[PBEsol] Pb6S2TeSe3 (Cm): arithmetic mean of the Voigt and Reuss shear moduli = 29.75 GPa, aggregate Young's modulus Y (VRH) = 75.34 GPa, highest zone-center phonon frequency of the computed cell = 194.3 1/cm, E_mix (ref. Pb3STe2 and Pb3SSe2, both P-3m1) = 5.829 meV atom⁻¹, VRH Poisson's ratio = 0.266, vL (polycrystal) = 3.375 km s⁻¹
[PBEsol] La2Se3 (C2/m): arithmetic mean of the Voigt and Reuss shear moduli = 19.26 GPa, aggregate Young's modulus Y (VRH) = 48.96 GPa, VRH Poisson's ratio = 0.271, vL (polycrystal) = 3.472 km s⁻¹, transverse elastic wave velocity in the polycrystal = 1.945 km s⁻¹
[PET-OMat-S (machine-learned potential)] BeSnPAs (I2_12_12_1): arithmetic mean of the Voigt and Reuss shear moduli = 43.78 GPa, aggregate Young's modulus Y (VRH) = 107.4 GPa, VRH Poisson's ratio = 0.227, vL (polycrystal) = 5.228 km s⁻¹, transverse elastic wave velocity in the polycrystal = 3.109 km s⁻¹, elastic Debye temperature θD = 369.1 K
[PBEsol] MoW3Se12 (R-3): arithmetic mean of the Voigt and Reuss shear moduli = 61.15 GPa, aggregate Young's modulus Y (VRH) = 149.9 GPa, highest zone-center phonon frequency of the computed cell = 272.1 1/cm, E_mix (ref. WSe3 and MoSe3, both Im-3) = 0.212 meV atom⁻¹, VRH Poisson's ratio = 0.226, vL (polycrystal) = 4.742 km s⁻¹
[PET-OMat-S (machine-learned potential)] AuIrS2 (R-3m): arithmetic mean of the Voigt and Reuss shear moduli = 35.31 GPa, aggregate Young's modulus Y (VRH) = 95.97 GPa, c11 = 155.2 GPa, c12 = 63.11 GPa, c13 = 88.40 GPa, c33 = 286.0 GPa
[PBEsol] Zn2SnTe4 (P-42m): arithmetic mean of the Voigt and Reuss shear moduli = 19.03 GPa, aggregate Young's modulus Y (VRH) = 48.33 GPa, c11 = 50.49 GPa, c12 = 24.33 GPa, c13 = 28.27 GPa, c33 = 52.51 GPa
[PET-MAD-S 1.6 (machine-learned potential)] ordered Ba0.5Sr0.5Se0.5Te0.5 (R3m): arithmetic mean of the Voigt and Reuss shear moduli = 22.51 GPa, aggregate Young's modulus Y (VRH) = 56.17 GPa, c11 = 65.19 GPa, c12 = 20.06 GPa, c13 = 26.07 GPa, c33 = 59.41 GPa
[PET-OMat-S (machine-learned potential)] LiScAuAl (F-43m): arithmetic mean of the Voigt and Reuss shear moduli = 54.04 GPa, aggregate Young's modulus Y (VRH) = 135.5 GPa, c11 = 135.6 GPa, c12 = 69.73 GPa, c44 = 75.35 GPa, VRH Poisson's ratio = 0.254
[SevenNet-l3i5 (machine-learned potential)] MgPbSn4Se6 (P2/m): arithmetic mean of the Voigt and Reuss shear moduli = 21.70 GPa, aggregate Young's modulus Y (VRH) = 56.76 GPa, VRH Poisson's ratio = 0.308, vL (polycrystal) = 3.608 km s⁻¹, transverse elastic wave velocity in the polycrystal = 1.902 km s⁻¹, elastic Debye temperature θD = 210.5 K
[SevenNet-l3i5 (machine-learned potential)] MgSm2Y (P4mm): arithmetic mean of the Voigt and Reuss shear moduli = 13.83 GPa, aggregate Young's modulus Y (VRH) = 37.46 GPa, c11 = 56.43 GPa, c12 = 30.84 GPa, c13 = 39.87 GPa, c33 = 53.42 GPa
[PET-OMat-S (machine-learned potential)] CuAg (Pmmn): arithmetic mean of the Voigt and Reuss shear moduli = 25.11 GPa, aggregate Young's modulus Y (VRH) = 69.94 GPa, VRH Poisson's ratio = 0.393, vL (polycrystal) = 3.866 km s⁻¹, transverse elastic wave velocity in the polycrystal = 1.625 km s⁻¹, elastic Debye temperature θD = 222.0 K
[PET-MAD-S 1.6 (machine-learned potential)] ordered Ca3Mg1.5Cd0.5Al (I4mm): arithmetic mean of the Voigt and Reuss shear moduli = 18.10 GPa, aggregate Young's modulus Y (VRH) = 45.06 GPa, highest zone-center phonon frequency of the computed cell = 219.2 1/cm, E_mix (ref. Ca3Mg2Al and Ca3Cd2Al, both P4/mmm) = 2.502 meV atom⁻¹, VRH Poisson's ratio = 0.245, vL (polycrystal) = 4.822 km s⁻¹